Calculated properties

r²SCAN predicts that tetragonal magnesium manganese nickel germanide (MgMn2Ni2Ge2) (space group P-4m2, tetragonal) has a largest atomic magnetic moment of 3.67 μB, a μ_0M of 0.94 T, an abs((N_↑ − N_↓)/(N_↑ + N_↓)) at E_F of 74 % and an energy of the lowest non-ferromagnetic order relative to the ferromagnetic state of 107 meV per magnetic atom.
r2SCAN+rVV10 predicts that tetragonal cesium silver iron fluoride (CsAgFeF6) (space group P41, tetragonal) has a crystallographic density D_x of 4.57 g/cm^3, an energy relative to competing phases of 20 meV atom⁻¹ and a crystal binding energy relative to isolated atoms of 3.92 eV per atom.
r2SCAN+rVV10 predicts that cubic rubidium tantalum bromide (Rb2TaBr6) (space group Fm-3m, cubic) has a V/N of 32 Å^3/atom.
r²SCAN gives MgRuIrSi (space group F-43m) a K_0 of 228 GPa.
r²SCAN gives TiRu3B (space group Pm-3m) a V/N of 13 Å^3/atom.
r2SCAN+D4 predicts that rhombohedral BiSbTeSe2 (space group R3m, rhombohedral) has a formation enthalpy of -0.3 eV per atom.
GGA-PBE gives hexagonal intermetallic NiSn (space group P6/mmm, hexagonal) a net magnetic moment μ of 0.0 μB/atom.
r²SCAN gives tetragonal barium palladium oxide (Ba3Pd2O7) (space group I4/mmm, tetragonal) a K_0 of 117 GPa.
r²SCAN gives monoclinic calcium iron oxide (CaFe3O6) (space group C2/m, monoclinic) (remark: the magnetic order is undecided) a largest atomic magnetic moment of 3.80 μB, a μ_0M of 0.37 T and an energy of the lowest non-ferromagnetic order relative to the ferromagnetic state of -56 meV per magnetic atom.
In experiments on As2S3 (P21/c), the formation enthalpy is -91.6 kJ/mol (orpiment, 298.15 K). r²SCAN predicts that monoclinic As2S3 has a formation enthalpy of -0.2 eV per atom.
r2SCAN+U+rVV10 predicts that rhombohedral cesium sodium molybdenum chloride (Cs2NaMoCl6) (space group R3, rhombohedral) has a V/N of 29 Å^3/atom.
GGA-PBE gives rhombohedral intermetallic PdAu3Bi2 (space group R-3m, rhombohedral) a formation enthalpy of -0.1 eV per atom.
GGA-PBE gives cubic intermetallic ScCo2In (space group Fm-3m, cubic) a crystallographic density D_x of 7.71 g/cm^3, an energy relative to competing phases of 54 meV atom⁻¹, a crystal binding energy relative to isolated atoms of 4.35 eV per atom and a total DOS at the Fermi energy of 0.26 per eV per atom.
r2SCAN+rVV10 predicts that RuOI2 (space group Immm) has a largest atomic magnetic moment of 0.67 μB, a μ_0M of 0.00 T, an abs((N_↑ − N_↓)/(N_↑ + N_↓)) at E_F of 0.0 % and an energy of the lowest non-ferromagnetic order relative to the ferromagnetic state of -53 meV per magnetic atom.
r²SCAN gives ZrTi3Sb2 (space group P-3m1) a largest atomic magnetic moment of 1.07 μB, a μ_0M of 0.00 T, an abs((N_↑ − N_↓)/(N_↑ + N_↓)) at E_F of 0.0 % and an energy of the lowest non-ferromagnetic order relative to the ferromagnetic state of -62 meV per magnetic atom.
r²SCAN gives cubic cadmium titanium sulfide (CdTi2S4) (space group Fd-3m, cubic) a crystallographic density D_x of 3.90 g/cm^3, an energy relative to competing phases of 57 meV atom⁻¹, a crystal binding energy relative to isolated atoms of 4.53 eV per atom and a total DOS at the Fermi energy of 0.62 per eV per atom.
Experiment gives PbSO4 (II) a density of 6.278 g/cm³ (318 K). Experiment gives PbSO4 (Pnma) a cohesive energy of 2390.4 kJ/mol (298 K). r2SCAN+rVV10 gives orthorhombic PbSO4 (space group Pmn21, orthorhombic) a crystallographic density D_x of 5.88 g/cm^3, an energy relative to competing phases of 48 meV atom⁻¹ and a crystal binding energy relative to isolated atoms of 4.52 eV per atom.
GGA-PBE predicts that cubic Fe2BO4 (space group Fd-3m, cubic) has a largest atomic magnetic moment of 3.50 μB, a μ_0M of 0.00 T, an abs((N_↑ − N_↓)/(N_↑ + N_↓)) at E_F of 0.0 % and an energy of the lowest non-ferromagnetic order relative to the ferromagnetic state of -14 meV per magnetic atom.
GGA-PBE gives orthorhombic gadolinium platinum silicide (GdPtSi) (space group Pnma, orthorhombic) a net magnetic moment μ of 0.0 μB/atom.
When CsCdF3 (Pm-3m) is measured, the density is 5.639 g/cm³ (perovskite (cubic), 298 K, X-ray). r²SCAN predicts that perovskite CsCdF3 has a crystallographic density D_x of 5.60 g/cm^3, an energy relative to competing phases of -33 meV atom⁻¹ and a crystal binding energy relative to isolated atoms of 3.61 eV per atom.
GGA-PBE predicts that tetragonal MnOF (space group P41212, tetragonal) has a largest atomic magnetic moment of 3.08 μB, a μ_0M of 0.00 T and an energy of the lowest non-ferromagnetic order relative to the ferromagnetic state of -31 meV per magnetic atom.
As measured, LiFeO2 (cubic, Fm-3m) has a formation enthalpy of -769 kJ/mol (298 K). r²SCAN predicts that LiFeO2 (space group Pmmn) has a formation enthalpy of -1.9 eV per atom.
r²SCAN gives cubic KLaCrRuO6 (space group F-43m, cubic) a formation enthalpy of -2.3 eV per atom.
GGA-PBE predicts that tetragonal Li5SbTe (space group P4/mmm, tetragonal) has a calculated band gap of 0.7 eV.